Simulation summary

Formula & Case & Functional & Remark & Optical permittivity along a & Optical permittivity along b & Optical permittivity along c \\
\hline
perovskite-type SrTiO$_3$ in which germanium replaces 1 of the titanium atoms in 4 formula units & unstressed P4/m structure, pseudo-cubic axes ordered a ≤ b ≤ c & GGA-PBEsol & the same calculation in PBEsol on the r2SCAN+rVV10 structure missed its lab check & 5.74 & 5.74 & 5.73 \\
Y-substituted SrTiO$_3$ perovskite (2 Y replacing Ti, 1 O vacancy, 4-f.u. cell) & lowest-energy configuration found, zero stress, space group Pm, pseudocubic axes with a ≤ b ≤ c & GGA-PBEsol & the same calculation in PBEsol on the r2SCAN+rVV10 structure missed its lab check & 4.46 & 4.55 & 4.17 \\
TiO$_2$:Mg (rutile, 1 Mg_Ti + 1 V_O in 8 f.u.) & (110) film at a biaxial strain of +2%, lowest-energy atomic arrangement found, space group P1, ideal rutile basis with a ≤ b & PBEsol on r²SCAN+rVV10 geometries & this method missed its lab check; for one orientation of the dopants & 5.80 & 5.99 & 6.70 \\
a (001) superlattice of rutile TiO2 and SiO2 & 2 and 2 cation planes in turn, stress-free, space group P-421m, the ideal rutile cell's axes a ≤ b & PBEsol on r²SCAN+rVV10 geometries & this method missed its lab check & 5.66 & 5.66 & 6.32 \\
TiO$_2$:Lu,F (rutile, 1 Lu_Ti + 1 F_O in 8 f.u.) & most stable configuration found, fully relaxed cell, orthorhombic Imm2, parent rutile axes with a ≤ b & GGA-PBEsol & the same calculation in PBEsol on the r2SCAN+rVV10 structure missed its lab check & 6.31 & 6.31 & 7.26 \\
TiO$_2$ in the rutile structure & 50% of the full epitaxial strain for a WO$_2$ substrate applied to a (001) film, I$\bar{4}$ symmetry, ideal rutile axes ordered a ≤ b & PBEsol on r²SCAN+rVV10 geometries & this method missed its lab check & 6.49 & 6.49 & 8.43 \\
lanthanum- and tantalum-doped TiO$_2$ anatase (1 La and 1 Ta in place of titanium in 16 formula units) & lowest-energy configuration found, zero stress, space group C2, axes of the ideal anatase cell with a ≤ b & GGA-PBEsol & the same calculation in PBEsol on the r2SCAN+rVV10 structure missed its lab check & 6.23 & 6.23 & 5.63 \\
SrHfO$_3$ with the perovskite structure & P21/c phase, (111) film, biaxial strain of -2%, a ≤ b ≤ c in pseudocubic notation & DFT-LDA & the same calculation in PBEsol on the r2SCAN+rVV10 structure missed its lab check & 4.45 & 4.48 & 4.48 \\
perovskite CaZrO3 & (001) film at -1% biaxial strain, space group P21/m, pseudocubic axes a ≤ b & DFT-LDA & the same calculation in PBEsol on the r2SCAN+rVV10 structure missed its lab check & 4.72 & 4.62 & 4.73 \\
rutile TiO2 with 1 Si for Ti in 8 formula units & (101) film clamped to the lattice of MoO2, space group P1, the ideal rutile cell's axes & DFT-LDA & the same calculation in PBEsol on the r2SCAN+rVV10 structure missed its lab check & 5.80 & 6.01 & 7.73 \\
perovskite-type SrTiO$_3$ in which barium replaces 1 of the strontium atoms in 4 formula units & (001) film clamped to the lattice of LaNiO3, space group Cmm2, pseudocubic axes a ≤ b & GGA-PBEsol & the same calculation in PBEsol on the r2SCAN+rVV10 structure missed its lab check; for one orientation of the dopants & 6.18 & 6.11 & 5.33 \\
SrZrO$_3$ with the perovskite structure & Pnma, cell relaxed at zero pressure, pseudocubic frame with a ≤ b ≤ c & r²SCAN+rVV10 & not checked against measurements; from finite fields, so perhaps 2-3% low & 4.23 & 4.26 & 4.26 \\
anatase TiO2 with 2 La for Ti and 2 interstitial Li in 8 formula units & lowest arrangement found, stress-free, space group P-1, the ideal anatase cell's axes a ≤ b & DFT-LDA & the same calculation in PBEsol on the r2SCAN+rVV10 structure missed its lab check; the anatase cell is partly reconstructed & 6.04 & 5.53 & 5.42 \\
superlattice of alternating rutile TiO$_2$ and SiO$_2$ layers in the (100) orientation & 2 and 1 cation planes in turn, stress-free, space group Pnnm, the ideal rutile cell's axes & PBEsol on r²SCAN+rVV10 geometries & this method missed its lab check & 5.64 & 5.58 & 7.35 \\
TiO$_2$ in the rutile structure & (100) film at 0% biaxial strain, space group I212121, the ideal rutile cell's axes & GGA-PBEsol & the same calculation in PBEsol on the r2SCAN+rVV10 structure missed its lab check; its symmetry isn't settled & 7.29 & 7.29 & 8.80 \\
BaTiO$_3$ with the perovskite structure & (111) film clamped to the lattice of SrRuO3, space group R3m, pseudocubic axes a ≤ b ≤ c & GGA-PBEsol & the same calculation in PBEsol on the r2SCAN+rVV10 structure missed its lab check & 6.26 & 6.26 & 6.28 \\